DFT results

At the r2SCAN+rVV10 level, an unsupported (101) nanosheet comprising 8 cationic layers of orthorhombic Pca21-ZrO2 (after in-plane cell relaxation, using pre-relaxation areas, no surface passivation, c as polar axis, P+ and P− faces as cut) (remark: not checked against measurements; the film left that phase as it relaxed, and what it became depends on the search) shows an average bond length in cation layer 1 from the positive polar surface of 2.058 Å, an average bond length in cation layer 2 from the positive polar surface of 2.119 Å, an average bond length in cation layer 3 from the positive polar surface of 2.137 Å, an average bond length in cation layer 4 from the positive polar surface of 2.141 Å, an average bond length in cation layer 5 from the positive polar surface of 2.120 Å and an average bond length in cation layer 6 from the positive polar surface of 2.184 Å.
According to r2SCAN+rVV10, an M-phase (P21/c) HfO2 (-101) film with 7 layers of metal ions and vacuum on both sides (clean surface) (remark: not checked against measurements) has a layer-averaged bond length for cation layer 1 (layer 1 outermost, both faces averaged) of 2.061 Å, a layer-averaged bond length for cation layer 2 (layer 1 outermost, both faces averaged) of 2.123 Å, a layer-averaged bond length for cation layer 3 (layer 1 outermost, both faces averaged) of 2.130 Å and a layer-averaged bond length for cation layer 4 (layer 1 outermost, both faces averaged) of 2.127 Å.
According to r2SCAN+rVV10, an unsupported (101) nanosheet comprising 5 cationic layers of t-Hf0.5Zr0.5O2 (P42/nmc) (uncapped, strained +1.5% along both in-plane axes, Hf and Zr each occupying every other cation plane, face indexed on a 3.6 × 3.6 × 5.2 Å lattice) (remark: not checked against measurements; it may have no barrier to the lower form; only metastable) has an average bond length in cation layer 1 from the positive polar surface of 2.123 Å, an average bond length in cation layer 2 from the positive polar surface of 2.142 Å, an average bond length in cation layer 3 from the positive polar surface of 2.148 Å, an average bond length in cation layer 4 from the positive polar surface of 2.137 Å and an average bond length in cation layer 5 from the positive polar surface of 2.117 Å.